DFT results

ordered GaTe0.25Se0.75 (space group P63mc, hexagonal), +0.5% [1-100] uniaxial strain / PET-OMAD-S+D3(BJ) (machine-learned potential) / energy difference ΔE with respect to the unstrained lattice 0.150 meV per atom / uniaxial normal stress (compression negative) 0.390 GPa
C3H3BrN2O3 (space group P21/m, monoclinic), -0.5% biaxial strain parallel to (100) / rVV10 / energy difference ΔE with respect to the unstrained lattice 0.070 meV per atom / average in-plane stress (tensile positive) -0.189 GPa
LaAlTiO5 (space group C2/c), +1.5% biaxial strain in the (001) plane / r²SCAN / energy difference ΔE with respect to the unstrained lattice 4.209 meV per atom / average in-plane stress (tensile positive) 3.807 GPa
zinc tantalate (space group C2, monoclinic), -1.2% biaxial strain parallel to (001) / PBEsol / energy difference ΔE with respect to the unstrained lattice 3.059 meV per atom / average in-plane stress (tensile positive) -3.026 GPa
CrRh2Te4 (space group C2/m), -3% biaxial strain in the (100) plane, other dimensions held / SevenNet-0 (machine-learned potential) / energy difference ΔE with respect to the unstrained lattice 12.61 meV per atom / average in-plane stress (tensile positive) -2.763 GPa
LaGaN2 (space group P3121), -3.6% uniaxial strain along [0001] / r²SCAN / energy difference ΔE with respect to the unstrained lattice 11.47 meV per atom / uniaxial normal stress (compression negative) -6.692 GPa
CdHg4Se3STe (space group C2221), +2% biaxial strain in the (010) plane / PBEsol / energy difference ΔE with respect to the unstrained lattice 2.777 meV per atom / average in-plane stress (tensile positive) 0.731 GPa
Nb-Au compound Nb8Au (space group I4/mmm, tetragonal), +1% biaxial strain parallel to (001) / PET-OMAD-S (machine-learned potential) / energy difference ΔE with respect to the unstrained lattice 1.749 meV per atom / average in-plane stress (tensile positive) 1.587 GPa